crystal	system	functional	DOS within ~0.2 eV of EF [states/eV per atom]	DOS spin polarization near EF [%]
hexagonal BaSe₃V	(0001) biaxial strain, ε∥ = +2%, ε⊥ = 0	PBEsol	0.810	74.25